Calculated properties

According to r²SCAN+rVV10, monoclinic CsPa3O2N4 [P21/m] has a net spin moment of 0.00 μ_B/atom.